r²SCAN gives a (01-15)-oriented surface of RuLiO<sub>3</sub> (space group R3c) (remark: may be polar) a surface formation energy of 1.22 J/m^2. r²SCAN gives the (110) surface of B20 PtAl (space group P213) a surface formation energy of 1.90 J/m^2. r²SCAN predicts that the (111) surface of CoMnTe (space group F-43m) has a surface formation energy of 1.07 J/m^2. r²SCAN gives the (01-12) surface of Tb2SeS (space group R3m) a surface formation energy of 0.94 J/m^2. r²SCAN gives the (001) surface of Zr4N3 (space group C2/m) a surface formation energy of 2.05 J/m^2. r²SCAN gives a (1 2 1)-oriented surface of VLiN<sub>2</sub> (space group Pna2<sub>1</sub>) a surface formation energy of 1.55 J/m^2. r²SCAN predicts that a (1 2 1)-oriented surface of ordered ZrIn<sub>0.8</sub>Al<sub>0.2</sub> (space group P4/m) has a surface formation energy of 1.40 J/m^2. r²SCAN predicts that a (1 3 1)-oriented surface of CuRh<sub>2</sub>Pr<sub>2</sub> (space group Cmce) has a surface formation energy of 1.19 J/m^2. r²SCAN predicts that a (1 0 1)-oriented surface of ordered MgTe<sub>0.75</sub>S<sub>0.25</sub> (space group Pmm2) has a surface formation energy of 0.53 J/m^2. r²SCAN predicts that a (0 1 0)-oriented surface of GeMo<sub>2</sub>O<sub>8</sub> (space group P2/c) has a surface formation energy of 0.12 J/m^2. r2SCAN+rVV10 gives the (012) surface of (XeF2)(N2O4) (space group P-1) a surface formation energy of 0.15 J/m^2. r2SCAN+rVV10 gives the (102) surface of BaAgSeF (space group P4/nmm) a surface formation energy of 0.60 J/m^2. r2SCAN+rVV10 predicts that a (1 0 3)-oriented surface of Bi<sub>2</sub>SnZn (space group I-42d) has a surface formation energy of 0.58 J/m^2. PBEsol predicts that a (1 0 5)-oriented surface of Y<sub>2</sub>SrO<sub>2</sub> (space group I4/mmm) has a surface formation energy of 0.69 J/m^2. r²SCAN predicts that a (1 1 1)-oriented surface of ordered Hf<sub>0.5</sub>Zr<sub>0.5</sub>Fe<sub>2</sub> (space group F-43m) has a surface formation energy of 2.48 J/m^2. r²SCAN gives a (0 0 1)-oriented surface of In<sub>3</sub>AgP<sub>2</sub>Se<sub>2</sub> (space group P-4m2) (remark: may be polar) a surface formation energy of 0.86 J/m^2. r²SCAN gives a (10-11)-oriented surface of SnKAs (space group P6<sub>3</sub>mc) (remark: may be polar) a surface formation energy of 0.53 J/m^2. r2SCAN+rVV10 predicts that a (1 0 2)-oriented surface of AlKSb<sub>4</sub> (space group Pnma) (remark: perhaps lowered by a distortion) has a surface formation energy of 0.58 J/m^2. r²SCAN predicts that a (0 0 1)-oriented surface of ordered Cd<sub>0.5</sub>Zn<sub>0.5</sub>S (space group P-4m2) has a surface formation energy of 0.66 J/m^2. r²SCAN predicts that a (0001)-oriented surface of VTiB<sub>4</sub> (space group P6/mmm) has a surface formation energy of 3.85 J/m^2. r2SCAN+rVV10 gives the (0001) surface of Ga4Se3S (space group P63mc) a surface formation energy of 0.13 J/m^2. r²SCAN gives a (0 3 1)-oriented surface of Cu<sub>2</sub>SrGeSe<sub>4</sub> (space group Ama2) (remark: may be polar) a surface formation energy of 0.47 J/m^2. r2SCAN+rVV10 predicts that the (011) surface of GeTe (space group Pnma) has a surface formation energy of 0.33 J/m^2. PBEsol gives a (10-17)-oriented surface of V<sub>3</sub>Ti<sub>4</sub> (space group R-3m) a surface formation energy of 2.07 J/m^2.